Ba$_2$CoZnO$_2$S$_2$ (P3m1, No. 156) / HSE06 (remark: doubtful: two programs disagree under PBEsol) / ⟨d⟩ from the Ba site to its 3 NNs: 2.508 Å